r²SCAN gives InScZnO4 in Imma a C44 of 81.0 GPa, a C55 of 77.5 GPa and a C66 of 53.9 GPa.

r²SCAN gives MgLa4 in I4/mmm a modulus of elasticity in shear of 19.0 GPa, a modulus of elasticity of 46.2 GPa, a Poisson ratio (ν) of 0.22, a mass density of 5.38 g/cc, a B of 27.0 GPa and an A_U of 1.5.

HSE gives CsPrGeI6 in P312 (remark: 4f levels left out) a calculated lowest direct bandgap of 3.48 eV, a calculated SOC-corrected band gap of 3.31 eV and a calculated direct band gap with SOC of 3.32 eV.

r²SCAN predicts that FeTa3 in Pm-3n has a tantalum 5d density of states at the Fermi energy per eV per tantalum atom of 0.51 and an iron 3d density of states at the Fermi energy per eV per iron atom of 0.78.

r²SCAN gives Sn2Rh4SrBa in P-6m2 a width of the hyperbolic frequency range of 0.00 eV and a mean imaginary dielectric constant ε₂ due to interband transitions at wavelengths of 800 to 2500 nm of 28.

r2SCAN+rVV10 predicts that NpPb2Tl3Te6 in C2/m has a magnetic moment on the neptunium atom of 3.31 μB.

r2SCAN + SOC predicts that C12H15Cl2CoN4O in P-1 has a valence-band spin splitting of 0.00 meV, a VB spin-splitting coefficient α of 0.00 eV Å, a spin-splitting energy ΔE (CB) of 0.00 meV and a conduction band spin splitting parameter α_c of 0.00 eV Å.

r²SCAN predicts that Ta4ScS8 in P6_3/mmc has a calculated electronic band gap of 0.00 eV.

r²SCAN predicts that Ru2ErGe2 in I4/mmm has a Bader volume averaged over Er sites of 16.0 Å^3, a Bader volume averaged over Ru sites of 18.9 Å^3 and a Bader volume averaged over Ge sites of 16.6 Å^3.

r²SCAN predicts that Mg8Sn4Bi in Pm-3m has an electric field gradient (EFG) V_zz at magnesium nuclei of -0.73 ×10²¹ V/m², an electric field gradient asymmetry η at the magnesium nucleus of 0.00, a Mg quadrupolar coupling constant C_Q (absolute value) of 3.51 MHz, a max. NQR freq. (Mg) of 1.05 MHz and an electric field gradient (EFG) V_zz at bismuth nuclei of 0.00 ×10²¹ V/m².

r2SCAN+U gives IrCrCuO6 in Cc a largest magnetic moment from the spin density integrated over an atomic sphere of 1.66 μB, a splitting between spin-up and spin-down bands averaged over the top 1 eV of filled states of 0.031 eV, an average spin splitting within 1 eV above the conduction band minimum of 0.036 eV and an altermagnetic stabilisation energy, min E_other − min E_AM of -10 meV per magnetic atom.

r²SCAN predicts that Al2PtLa in Cmcm has an average Bader charge of La of 1.43 e, an average Bader charge of Pt of -3.87 e and an average Bader charge of Al of 1.22 e.